{"formula": "W4Rh5Zn", "sg": "P4/mmm", "case": "Ag substituting for Rh (site 2 of 3), 20% Ag", "xc": "PBEsol", "electronic density of states near the Fermi level (within about 0.4 eV) [states/eV per atom]": 0.587}
{"formula": "Au3Cu13", "sg": "Amm2, #38", "case": "substitutional gallium on the gold site (GaAu) (next to 2 Au and 10 Cu), substituted fraction x = 1/6", "xc": "LDA", "electronic density of states near the Fermi level (within about 0.4 eV) [states/eV per atom]": 0.278}
{"formula": "In7GaSe5S3", "sg": "Pm, #6", "xc": "SevenNet-0+D3(BJ) (machine-learned potential)", "G_H [GPa]": 13.56, "VRH Young's modulus [GPa]": 35.71, "Voigt-Reuss-Hill Poisson ratio ν_VRH": 0.317}
{"formula": "HfRuGa", "sg": "P-62m, #189", "xc": "AM05", "calculated band-gap energy [eV]": 0.00}